According to LDA, the (100) surface of KBiO2 (space group C2/c) (12.8 Å film) has a surface energy σ of 0.72 J/m2.
According to r²SCAN, the (110) surface plane of cubic CaMgAgGa intermetallic (space group F-43m) (9.8 Å thick) has a surface energy σ of 0.70 J/m2.